Calculated properties

According to LDA, Ta3NbO10 (P1) (+1.5% uniaxial strain along [100]) has a computed direct band gap of 2.852 eV.
According to HSE06, HfGeO4 (I4_1/a, No. 88) has a computed direct band gap of 6.323 eV.
At the HSE06@PBE level, MgK2H4 (I4/mmm, No. 139) shows a computed direct band gap of 4.967 eV.
At the HSE06 level, BAl6P2As5 (Imm2, No. 44) shows a computed direct band gap of 1.451 eV.
According to rVV10, C4S6 (P2_1/c, No. 14) (at 6 GPa) has a computed direct band gap of 1.045 eV.
According to GW (G₀W₀@HSE06), In3Al2P3Sb2 (Imm2) (-1% uniaxial strain along [100]) has a computed direct band gap of 1.329 eV.
At the r2SCAN+D3(BJ) level, Ga2S3 (R-3m) (at 3 GPa) shows a computed direct band gap of 0.882 eV. When Ga2S3 (Cc) at ambient pressure is measured, the band gap is 3.2 eV.
According to evGW0@r2SCAN, ZnSiCl6 (R-3) (on the lattice of CdSiCl6) has a computed direct band gap of 4.572 eV.
At the WC level, zinc-blende BeS (F-43m) (+0.75% biaxial strain in the (111) plane) shows a computed direct band gap of 5.466 eV.
At the HSE06 level, NbTaO5 (Pm, No. 6) (+0.8% biaxial strain in the (001) plane) shows a computed direct band gap of 3.528 eV.
According to evGW0@PBEsol, HfGeSi2O8 (Pm, No. 6) has a computed direct band gap of 4.416 eV.
At the r2SCAN+D3(BJ) level, C34H42N6NiS4 (P-1) (at 1 GPa) shows a computed direct band gap of 0.618 eV.
According to PBEsol, Bi5Co5V4 (I-4, No. 82) has a computed direct band gap of 0.824 eV.
At the HSE06 level, CaIn2SiO6 (Cc) (at 4 GPa) shows a computed direct band gap of 3.911 eV.
At the HSE06 level, CsRbK2Pt2Te4 (C2) (+0.5% biaxial strain in the (010) plane) shows a computed direct band gap of 2.140 eV, a ΔE vs. the undeformed cell of 0.372 meV/atom and an avg. in-plane stress (+ = tension) of 0.334 GPa.
According to LDA, Ba2SrZr2HfO9 (P-3m1) has a computed direct band gap of 3.505 eV.
At the rVV10 level, C6H7N3O3 (P2_1/c, No. 14) shows a computed direct band gap of 2.973 eV.
At the B3PW91 level, AuPO2 (Pm, No. 6) shows a computed direct band gap of 2.415 eV.
At the revTPSS level, pyrochlore Sn2La2O7 (-2% uniaxial strain along [001]) shows a computed direct band gap of 2.825 eV. Measurements on unstrained Sn2La2O7 (pyrochlore, Fd-3m) find a band gap of 4.5 eV.
According to HSE06+D3(BJ), HfPt2S6 (C2/m) has a computed direct band gap of 2.137 eV.
According to DSH, C16H20S2 (P-1, No. 2) has a computed direct band gap of 4.686 eV.
According to r2SCAN, BeHg4Se5 (I-4) (+0.8% biaxial strain in the (100) plane) (remark: doubtful: the gap is so narrow that the bands may be crossed or inverted) has a computed direct band gap of 0.052 eV.
According to DD-r2SCANH, AsOF (Pnma, No. 62) has a computed direct band gap of 6.699 eV.
According to HSEsol, SnMgO2 (Imma, No. 74) has a computed direct band gap of 2.648 eV.